{"compound": "Langmuir–Hinshelwood step H* + Ti(CH3)Cl3* → Ti(CH3)Cl2* + HCl* over silicon-terminated C49-TiSi2(021) (a < c < b cell)", "method": "r²SCAN+rVV10//rev-vdW-DF2", "remark": "this method puts whole depositions too far uphill; an adsorbed state has a lower form, perhaps behind a barrier; the surface itself rearranges", "reaction energy with each species adsorbed separately [eV]": 0.26}
{"compound": "BP (F-43m) at 3.12% Si occupancy of the P site (1.3×10²¹ Si atoms per cm³)", "system": "periodic dopants in the neutral charge state, lattice vectors of the r2SCAN-relaxed undoped host, spin-orbit effects omitted", "method": "LAK on r²SCAN geometries", "remark": "not checked against measurements", "Fermi level position below the valence band maximum [eV]": 0.334, "depth of the Fermi level below the CBM [eV]": 2.003}
{"compound": "(010) β-Ga2O3 hydroxylated to 5.8 bridging and 5.8 terminal OH/nm²", "system": "C atom (in C4H10GaO3; bonded to 2 H, C and Ga; C-C 1.51 Å, C-Ga 1.98 Å) of the adsorbed product of the step O-GaEt2* + O3 → O-GaEt(CH2CH2-OOOH)* (earlier: GaEt3 binds at O-H and loses Et as C2H6), adsorbed at a surface density of 0.73 × 10¹⁴ per cm²", "method": "r²SCAN ΔSCF on r²SCAN+rVV10 geometries", "remark": "not checked against measurements; the product may have lower forms", "core-level binding-energy shift of C 1s with respect to C bonded to 2 H, C and Ga in GaEt3 vapor [eV]": -0.39, "initial-state part of the C 1s binding-energy shift relative to C bonded to 2 H, C and Ga in gaseous triethylgallium [eV]": 0.54, "final-state (screening) part of the C 1s shift (relative to C bonded to 2 H, C and Ga in gaseous GaEt3) [eV]": -0.93}
{"compound": "migration of the N atom from a deeper site toward the Al-terminated (100) surface of NiAl", "system": "1.5 N nm⁻², initial state: lowest-energy site 2.15–4.3 Å deep, final state: lowest-energy site ≤ 2.15 Å deep", "method": "BEEF-vdW + harmonic transition-state theory on rescaled rev-vdW-DF2 geometries and vibrations", "remark": "not checked against measurements; run without spin, though it may be magnetic", "log₁₀ k (T = 200 °C, k in s⁻¹)": 9.5, "log₁₀ k (T = 300 °C, k in s⁻¹)": 10.1, "log₁₀ k (T = 400 °C, k in s⁻¹)": 10.6}
{"compound": "C on Ga's site with added H near the interface of Al2O3 on GaN(0001)", "system": "interface 1 (Al2O3 on Ga-polar GaN(0001)), 3.3 Å into the GaN", "method": "r2SCAN", "remark": "one site in one model; the passivant doesn't stay bonded at the defect; not checked against measurements", "binding energy (bound if positive) versus interstitial H at a depth of 5.1 Å in GaN, Fermi energy at mid-gap of GaN [eV]": 1.77}
{"compound": "a-In–Ga–Zn–O with cation ratio In:Ga:Zn = 10:1:1", "system": "nearest metal to an H on metal at interstitial H (charge -1)", "method": "HSE06 ΔSCF on r²SCAN geometries", "remark": "not checked against measurements; a learned potential made the glass; without the cell's charged background, about 0.2 eV higher per unit of positive charge; some sites aren't minima in HSE06; some sites include a lasting rearrangement of the glass; most sites probably have a lower form", "average In 3d chemical shift at 24 indium sites from the mean indium binding energy in the defect-free film [eV]": -0.11, "lowest In 3d binding energy shift among 24 In sites with respect to the In average in the defect-free film [eV]": -0.61, "In 3d core-level binding energy shift relative to the In average in the defect-free film (maximum over 24 sites where the atom is In) [eV]": 0.32, "ΔBE(In 3d) vs. the defect-free film's In mean, avg. of the 10 sites bonded to 4 O + 1 H [eV]": 0.04, "ΔBE(In 3d) vs. the defect-free film's In mean, avg. of the 14 sites bonded to 5 O + 1 H [eV]": -0.22}
{"compound": "gas-phase H/Cl exchange between molybdenocene dihydride and TiCl4, forming Cp2MoHCl and TiHCl3", "method": "transition-state theory with Eckart tunneling on ωB97M-V//ωB97X-D3(BJ)", "remark": "not checked against measurements", "base-10 logarithm of the high-pressure-limit probability of reaction per collision at 100 °C": -17.0, "base-10 logarithm of the high-pressure-limit probability of reaction per collision at 200 °C": -14.7, "base-10 logarithm of the high-pressure-limit probability of reaction per collision at 300 °C": -13.2, "base-10 logarithm of the high-pressure-limit probability of reaction per collision at 400 °C": -12.1}
{"compound": "zinc-blende ZnSe", "space_group": "F-43m", "system": "Rh on Zn's site", "method": "r2SCAN", "closest rhodium–selenium distance, charge state -1 [angstrom]": 2.48, "Δr(Rh) from the lattice site, q = -1 [angstrom]": 0.28}
{"compound": "bare α-Al2O3(0001)", "system": "O atom (bonded to C, and to Al of the surface) of intact adsorbed HCHO, coverage 0.73 per nm²", "method": "PBEsol ΔSCF on r²SCAN+rVV10 geometries", "remark": "not checked against measurements", "O 1s BE shift (reference: O attached to C in HCHO vapor) [eV]": -3.33}
{"compound": "Si dangling bond (backed by three C) with B in place of the Si near the interface of SiO2 on the polar faces of 4H-SiC (model 3)", "system": "in the 4H-SiC, 0.7 Å away from interface 1 with SiO2, Si face (0001)", "method": "r2SCAN", "remark": "one site in one model; not checked against measurements", "passivation reaction energy (negative if exothermic) exchanging atoms with α-rhombohedral B and Si (Fermi level at mid-gap of 4H-SiC) [eV]": -0.34}
{"compound": "pristine Co(0001)", "system": "C atom (bonded to 3 H and C; one of 3 alike) of intact adsorbed NEt3, adsorbed at a surface density of 1.19 × 10¹⁴ per cm²", "method": "r²SCAN+rVV10", "minimum C–H bond length [angstrom]": 1.09, "maximum C–H bond length [angstrom]": 1.10, "length of the C–C bond [angstrom]": 1.51, "vertical distance above the highest heavy atom of the adsorbate-free surface [angstrom]": 3.1}
{"compound": "gaseous Nb(NtBu)H3", "system": "name: (tert-butylimido)trihydridoniobium", "method": "G0W0@ωB97X-D3(BJ)//ωB97X-D3(BJ)", "remark": "not checked against measurements", "electron binding energy of occupied level 1, numbered downward from the highest with degenerate levels taken together [eV]": 10.0, "electron binding energy of occupied level 2, numbered downward from the highest with degenerate levels taken together [eV]": 10.7, "electron binding energy of occupied level 3, numbered downward from the highest with degenerate levels taken together [eV]": 11.4, "electron binding energy of occupied level 4, numbered downward from the highest with degenerate levels taken together [eV]": 12.5, "electron binding energy of occupied level 5, numbered downward from the highest with degenerate levels taken together [eV]": 12.7, "electron binding energy of occupied level 6, numbered downward from the highest with degenerate levels taken together [eV]": 13.3}
{"compound": "orthorhombic Si2N2O", "space_group": "Cmc21, orthorhombic", "system": "bismuth substituting for silicon, charge -2, spin 1/2, about C1 symmetry, nucleus: O with 2 Si at 1.64 Å, 2.82 Å from the atom with the most spin", "method": "r²SCAN on HSE06 geometries", "remark": "this charge is never the stable one; in a test radical the isotropic part was over 25% off the all-electron value", "isotropic hyperfine parameter a for ¹⁷O [MHz]": -5.25, "anisotropic part b of the ¹⁷O hyperfine interaction (A∥ = a_iso + 2b) [MHz]": -1.54}
{"compound": "(La, Na) co-doped Ruddlesden-Popper Sr4Ti3O10 (2 La and 2 Na on Sr sites per 2 formula units)", "system": "lowest arrangement found, stress-free, space group Pc, the ideal Ruddlesden-Popper cell's axes a ≤ b", "method": "LDA", "remark": "the same calculation in r2SCAN+rVV10 missed its lab check; the Ruddlesden-Popper cell can't hold tilts that may lower it; the cell is polar, so this may be a frozen ferroelectric's response; its symmetry isn't settled", "frequency of the soft mode polarized along a [1/cm]": 142, "frequency of the b-polarised soft phonon [1/cm]": 142, "soft phonon frequency for polarization along c [1/cm]": 192, "relative contribution of the soft mode to the lattice dielectric constant along a": 0.18, "proportion of the ionic dielectric response along b arising from the soft phonon": 0.18, "fractional soft-mode contribution to ε_ion along c": 0.14}
{"compound": "a-In–Ga–Zn–O with cation ratio In:Ga:Zn = 3:1:2", "system": "In atom (neighbours O at 2.08, 2.13, 2.21, 2.30 and 2.30 Å; H at 2.09 Å; nearest metal Zn at 3.16 Å; 2.07 Å from the defect) at an O vacancy holding two H (charge 0; as two H on metals; the missing O was bonded to 4 In; nearest metals In at 2.1 Å, In at 2.2 Å, In at 2.5 Å, In at 2.5 Å and Ga at 3.6 Å)", "method": "r2SCAN", "remark": "such values missed their lab check, which had only other elements; a learned potential made the glass", "¹¹⁵In quadrupolar coupling constant C_Q [MHz]": 225, "η (EFG)": 0.69}
{"compound": "clean TiO2-terminated tetragonal SrTiO3(001) surface after substitution of 9.9 O nm⁻² by 2 F each", "system": "reaction O(surface) + 2 HF(g) → 2 F(surface) + H2O(g), 1.21 nm² supercell", "method": "RPBE//r²SCAN+rVV10", "remark": "not checked against measurements; a rebuilt layer, which a real surface needn't reach; the slab may be too thin", "coverage-averaged reaction energy, 0 → this coverage [eV]": -1.99, "mean reaction energy between 7.4 nm⁻² and this coverage [eV]": -2.23}
{"compound": "amorphous In-Ga-Zn oxide (In:Ga:Zn = 5:1:3)", "system": "In atom (bonded to 5 O; 3.34 Å from the defect) at an O vacancy (charge +2; the missing O was bonded to 3 In and 1 Zn; nearest metals Zn at 2.1 Å, In at 2.5 Å, In at 2.6 Å, In at 2.8 Å and Zn at 3.1 Å)", "method": "r2SCAN", "remark": "not checked against measurements; a learned potential made the glass; includes a lasting rearrangement of the glass; without the cell's charged background, about 0.2 eV higher per unit of positive charge; with the core hole its sign may differ", "ΔE_B(In 1s, initial state) with respect to the pristine-film In average [eV]": -0.08, "change in the atom's initial-state In 1s binding energy on introducing the defect [eV]": -0.27}
{"compound": "surface reaction Zn(C2H5)2Cl_ads → Zn(C2H5)2_ads + Cl_ads on single-crystal W(110)", "method": "harmonic transition-state theory on rev-vdW-DF2", "remark": "this method missed its lab check on barriers; no saddle, as the path falls straight to the products", "log10(k_rev/s⁻¹) at 300 °C, per site at unit coverages": -1.0}
{"compound": "monoclinic ZrO2", "system": "nickel substituting for zirconium, charge 0, spin 1, about C1 symmetry, nucleus: Zr with 7 O at 2.05 to 2.28 Å, 3.87 Å from the atom with the most spin", "method": "r²SCAN on HSE06 geometries", "remark": "hardly checked against measurements for such a metal; a lower, rearranged state exists; the isotropic part lacks core polarization; in a test radical the isotropic part was over 25% off the all-electron value", "anisotropic component (A∥ − A_iso)/2 of the ⁹¹Zr hyperfine tensor [MHz]": 0.19}
{"compound": "Ru", "space_group": "P63/mmc, hexagonal", "system": "ordered substitutional alloy with Re occupying 1/16 of the Ru sites, neutral Ru15Re supercell, space group P-6m2, uniaxial tension along [0001], all other stress components relaxed", "method": "r2SCAN", "deformation energy ΔE at 10.5% strain in tension [meV per atom]": 225.4, "deformation energy ΔE at 11.1% strain in tension [meV per atom]": 245.4, "deformation energy ΔE at 11.4% strain in tension [meV per atom]": 258.6, "deformation energy ΔE at 11.8% strain in tension [meV per atom]": 271.2, "deformation energy ΔE at 12.5% strain in tension [meV per atom]": 296.5, "deformation energy ΔE at 15% strain in tension [meV per atom]": 381.1}
{"compound": "monoclinic (P21/c) HfO2 with Ca on 3.12% of the cation sites, compensating vacancies on 1.56% of the O sites and uncompensated vacancies on 1.56% of the O sites", "system": "stress-free, one quasi-random Hf31CaO62 cell", "method": "r²SCAN+rVV10", "density [g/cm^3]": 9.916, "effective phonon frequency of the polar modes [1/cm]": 345}
{"compound": "clean m-HfO2(001)", "system": "surface O atom (bonded to 2 Hf, and to Si of the adsorbate; level with the adsorbate-free surface's top heavy atom) beside reacted SiH3(NiPr2) (split into C6H16NSi (on Hf and O) and H (on Hf)), adsorbed at a surface density of 0.95 × 10¹⁴ per cm²", "method": "HSE06 ΔSCF on r²SCAN+rVV10 geometries", "remark": "its lab check passed, but had no case like this; the surface is metastable, as it has a lower form; other products may be lower", "O 1s core-level binding energy (CLBE, from the surface's pre-adsorption vacuum level, aligned to one measured peak) [eV]": 537.13, "O 1s core-level shift with respect to the substrate line [eV]": 1.09}
{"compound": "amorphous indium-gallium oxide (1:2 In:Ga)", "system": "O atom (bonded to 1 In and 2 Ga; 3.46 Å from the defect) at interstitial H (charge -1; as H on metal; nearest metals Ga at 1.5 Å, Ga at 2.8 Å, Ga at 3.0 Å, Ga at 3.3 Å and In at 3.4 Å)", "method": "HSE06 on r²SCAN geometries", "remark": "such values missed their lab check; a learned potential made the glass; usually not the lowest form at this charge", "¹⁷O quadrupole coupling constant (C_Q) [MHz]": 4.95}
{"compound": "cubic AlSb (aluminum antimonide)", "space_group": "F-43m, cubic", "system": "Ge_Al substitutional defect at a 90° Shockley partial with Al core, Burgers vector 1/6⟨112⟩, line along ⟨110⟩, glide plane (111), core structure: glide set, with the double-period reconstruction, one defect per 17.5 Å of line", "method": "HSE06 on r²SCAN geometries", "remark": "the same calculation in r2SCAN missed its lab check in Si; includes the potential of a charged line, which depends on the cell", "binding energy to the dislocation (positive = attractive) at a Fermi level 0.37 eV above the VBM [eV]": 0.99, "binding energy to the dislocation (positive = attractive) at a Fermi level 1.15 eV above the VBM [eV]": 0.99}
{"compound": "trigonal W2C (tungsten carbide)", "space_group": "P-31m, trigonal", "system": "Ge in solid solution, Δμ_i ≤ 0 and vacancy E_f ≥ 0 as the only bounds on the rich limits, no limits from other compounds", "method": "optB86b-vdW on r²SCAN geometries", "remark": "the same calculation in r2SCAN missed its lab check", "Q (V_W mechanism, equilibrium, W-rich, from the most stable site) [eV]": 3.51, "C-rich equilibrium activation enthalpy of diffusion via V_W, with its most stable site as the zero of energy [eV]": 3.43}
{"compound": "the reaction Ir(cyclo[CH2CH2CHCHCH2CHCHCH])* → Ir* + cyclo[CH2CH2CHCHCH2CHCHCH]* on Ir(100)", "method": "harmonic transition-state theory on RPBE//rev-vdW-DF2", "remark": "DFT didn't follow the whole path", "log10 of the forward rate coefficient in s⁻¹ at 200 °C": -2.2, "log10 of the forward rate coefficient in s⁻¹ at 300 °C": 0.3, "log10 of the forward rate coefficient in s⁻¹ at 400 °C": 2.0, "log10(k_rev/s⁻¹) at 300 °C, per site at unit coverages": 5.1}
{"compound": "the gas-phase dissociative ionization e⁻ + Y(allyl)3 → Y(allyl)2 + allyl⁺ + 2 e⁻", "method": "B2GP-PLYP-D3(BJ)//ωB97X-D3(BJ)", "remark": "not checked against measurements", "minimum energy thermochemically required for the reaction at 0 K [eV]": 11.23}
{"compound": "Si3Ge (P-4m2) doped with nitrogen to 1.9×10²⁰ cm⁻³ (1.56% of the germanium sites)", "system": "ordered alloy, periodic neutral dopants, undoped r2SCAN lattice, site symmetry m, no SOC", "method": "r2SCAN", "remark": "not checked against measurements; another form is close in energy, and other methods may prefer it", "doping-induced shift of the lowest level of the split valence band edge (majority spin) [eV]": -0.025, "spectral weight of the lowest level of the split valence band edge (majority spin) [%]": 56, "dopant-induced shift ΔE of the second-lowest sublevel of the majority-spin valence-band edge [eV]": 0.030, "spectral weight of the second-lowest majority-spin level derived from the valence-band edge [%]": 37}
{"compound": "amorphous indium-zinc oxide (2:1 In:Zn)", "system": "O atom (bonded to 3 In; to 3 In and 1 Zn without the defect; 2.55 Å from the defect) at an O vacancy (charge 0; the missing O was bonded to 4 In; nearest metals In at 2.0 Å, In at 2.0 Å, In at 2.5 Å, In at 2.6 Å and In at 3.3 Å)", "method": "LAK on r²SCAN geometries", "remark": "such values missed their lab check; a learned potential made the glass; it may ionize in a larger cell; includes a lasting rearrangement of the glass", "¹⁷O quadrupole coupling constant (C_Q) [MHz]": 4.19}
{"compound": "polar Pca2₁ phase of HfO2 with 6.25 cat.% Sr and 12.5 cat.% Nb", "system": "unstressed, one Hf26Nb4Sr2O64 special quasi-random structure, single-domain, long axis labelled 1, positive 3 along the polarization relative to the fluorite parent phase", "method": "HSE06", "remark": "not checked against measurements", "piezoelectric coefficient e33 [C/m2]": -1.38, "piezoelectric coefficient e31 [C/m2]": -3.05, "piezoelectric coefficient e32 [C/m2]": -1.99, "piezoelectric coefficient e15 [C/m2]": -0.35, "piezoelectric coefficient e24 [C/m2]": 0.67}
{"compound": "gaseous Nb(iPr)F4", "system": "name: tetrafluoro(isopropyl)niobium", "method": "B2GP-PLYP-D3(BJ)//ωB97X-D3(BJ)", "remark": "not checked against measurements", "vertical IE [eV]": 10.21, "adiabatic ionisation potential (AIP) [eV]": 9.00, "vertical electron affinity (VEA) [eV]": 0.89, "electron affinity (adiabatic) [eV]": 1.55, "vertical detachment energy of the anion [eV]": 2.04}
{"compound": "SiO2 on Si0.5Ge0.5(001) strained to Si", "system": "O vacancy (charge 0; 0.7 Å into the amorphous SiO2 from the interface; nearest its centre are Si at 1.3 Å, Si at 1.4 Å and O at 2.4 Å) in a stack", "method": "PBEsol on HSE06 geometries", "remark": "atoms' shifts narrowly missed their lab check; one small model of the interface; the alloy is an ordered stand-in", "Si 2p ΔBE due to the defect (initial state, single atom, r = 1.3 Å from the defect centre) [eV]": 0.01, "Si 2p ΔBE due to the defect (initial state, single atom, r = 1.4 Å from the defect centre) [eV]": -0.08, "O 1s ΔBE due to the defect (initial state, single atom, r = 2.4 Å from the defect centre) [eV]": 0.08, "defect-induced chemical shift of the oxygen 1s binding energy (initial state, one atom, lower-valued of 2 environments at 2.5 Å from the defect centre) [eV]": -0.01, "defect-induced initial-state O 1s binding-energy shift for one atom 2.5 Å from the defect center (higher-valued of 2 site types at that distance) [eV]": 0.06, "O 1s ΔBE due to the defect (initial state, single atom, r = 2.6 Å from the defect centre) [eV]": 0.04}